DFT results

| compound | system | functional | remark | result |
|---|---|---|---|---|
| bare (110) face of molybdenum | reaction [C4H9S]* + TaCl5 → Cl* + [C4H9S]TaCl4* at a full inhibitor layer of butanethiol (bound by BuSH → C4H9S* + ½ H2; 5.9 per nm²), less one molecule per cell,, 1.54 nm² of surface per supercell | r2SCAN+rVV10 | - | Bader partial charge on the reacting Mo atom in the transition-state structure 0.15 e; Bader partial charge on the reacting S atom in the transition-state structure -0.64 e; Bader partial charge on the reacting Ta atom in the transition-state structure 1.80 e; Bader partial charge on the reacting Cl atom in the transition-state structure -0.64 e |
| amorphous SiO₂ with 4.1 OH/nm² | reaction O-H* + MoOCl4 → O-MoOCl3* + HCl, 1.45 nm² of surface per supercell | r2SCAN+rVV10 | one patch of a glass that a learned potential made; the slab has a lower form | Bader partial charge on the reacting Mo atom in the transition-state structure 2.51 e; Bader partial charge on the reacting Cl atom in the transition-state structure -0.69 e |